Computed values

BLYP gives the (11-20) surface of GeSiCSn (R3m) (11.2 Å film) (remark: doubtful: it includes the strain energy of another functional's geometry) a surface energy σ of 0.9 J/m2.
rSCAN gives neutral interstitial Ga in GaAlN2 (P3m1) (36-site supercell, all Δμ = 0 relative to the elemental phases) (remark: doubtful: it includes the strain energy of another functional's geometry) a formation energy E_f of 9.5 eV.
In experiments on bulk ScN (Fm-3m), the band gap is 0.9 eV. PW91 predicts that the (001) surface plane of rock-salt ScN (Fm-3m) (d_slab = 6.8 Å) has a calculated energy band gap of 0.2 eV.
PBE gives NbWC2 (P4/mmm) a V/N of 11 Å^3/atom.
r2SCAN gives the (10-11) surface plane of ilmenite-type KSbO3 (d_slab = 4.5 Å) an electron affinity χ of 2.7 eV.
HSE06 gives MgRh2O4 (I41/amd) a calculated widest gap in the density of states around EF of 3.104 eV and a calculated E_gap (HOMO-LUMO) of 3.104 eV.
PBE gives a neutral Te vacancy (next to 6 Sb) in a sheet of GeSb2Te4 (28-site supercell) a calculated E_gap (HOMO-LUMO) of 0.161 eV.
HSEsol predicts that Se substituting for I in a sheet of Sb2S2BrI (16.7% Se) has an ionization potential (IP) of 6.3 eV.
PBE gives the (111) surface of CuNi3 (Pm-3m) (4.0 Å film) (remark: doubtful: it includes the strain energy of another functional's geometry) a surface energy σ of 1.7 J/m2.
LDA gives the (10-10) surface plane of anti-CdI2-type Ti2O (d_slab = 15.5 Å) (remark: doubtful: it includes the strain energy of another functional's geometry) a surface energy σ of 3.0 J/m2.
r2SCAN gives N substituting for S in stannite Cu2CdSnS4 (I-42m) (1 in 16) a unit-cell parameter a of 5.519 Å, a unit-cell parameter c of 10.83 Å, an avg. dopant–NN distance (4 neighbors) of 2.035 Å and a change in average atomic volume of -2.697 %.
GFN1-xTB (tight binding) gives SiGe7 (P-43m) a Hill-averaged shear modulus GH of 34.67 GPa, a Young's modulus (Voigt–Reuss–Hill average) of 89.10 GPa, a ΔE_mix vs. Fd-3m Si and Fd-3m Ge of -18.91 meV atom⁻¹, an isotropic Poisson ratio (VRH) of 0.285, an empirical-model Hv of 5.234 GPa and a polycrystalline P-wave velocity of 4.990 km/s.